Simulation summary

(010)-oriented Hg2CdTe3 surface [Cc], 6.9 Å film; N12 (remark: doubtful: it includes the strain energy of another functional's geometry); specific surface energy: 0.1 J m⁻²
(001)-oriented Ag2Au8Cr surface [P-1], 7.6 Å film; DFT (PBEsol) (remark: not the ground state); specific surface energy: 1.3 J m⁻²
(0001)-oriented Al3Cr surface [P63/mmc], 6.8 Å film; PBEsol+SOC; specific surface energy: 1.2 J m⁻²
(101)-oriented Zn2CuY3 surface [P4/mmm], 13.2 Å film; HISS (remark: doubtful: it includes the strain energy of another functional's geometry); specific surface energy: 1.4 J m⁻²
Sn2Si7C [R3m], (11-20) surface, 3.8 Å film; SOGGA (remark: doubtful: it includes the strain energy of another functional's geometry); specific surface energy: 1.0 J m⁻²
(10-10)-oriented TaAs surface [P63/mmc], 8.7 Å film; r²SCAN+SOC (remark: doubtful: it includes the strain energy of another functional's geometry); specific surface energy: 1.6 J m⁻²
(110)-oriented Cu7Rh3 surface [C2/m], 10.5 Å film; hybrid DFT (HSE06) (remark: doubtful: it includes the strain energy of another functional's geometry); specific surface energy: 1.8 J m⁻²
Y2Ge5 [Pmmn], (100) surface, 7.8 Å film; hybrid DFT (HSE06) (remark: doubtful: it includes the strain energy of another functional's geometry); specific surface energy: 0.9 J m⁻²
(101)-oriented Ru2Ti3 surface [P4/mmm], 11.9 Å film; DFT-LDA (remark: doubtful: it includes the strain energy of another functional's geometry); specific surface energy: 3.2 J m⁻²
CaLaAsSe [R3m], (11-20) surface, 12.8 Å film; hybrid DFT (HSE06); specific surface energy: 1.0 J m⁻²
(110)-oriented Zr5Se4 surface [I4/m], 21.9 Å film; DFT (PBEsol); specific surface energy: 0.6 J m⁻²
(110)-oriented Cu7Ag3 surface [P4/mmm], 8.0 Å film; MACE-MPA-0 (machine-learned potential); specific surface energy: 1.1 J m⁻²
(10-10)-oriented Cu2Pd3Mg surface [P-3m1], 11.1 Å film; hybrid DFT (HSE06) (remark: doubtful: it includes the strain energy of another functional's geometry); specific surface energy: 1.5 J m⁻²
(11-20)-oriented BiHgAs surface [R3m], 6.0 Å film; DFT (PBEsol); specific surface energy: 0.4 J m⁻²
(110)-oriented AuRuTa surface [I4mm], 9.3 Å film; DFT (r2SCAN); specific surface energy: 2.1 J m⁻²
(10-10)-oriented CdO surface [P63/mmc], 10.0 Å film; DFT (r2SCAN); specific surface energy: 0.9 J m⁻² [measured: CdO (Fm-3m): mean surface energy = 0.5 J/m² (rough surface enthalpy from heat of dissolution of powder, heat of solution calorimetry)]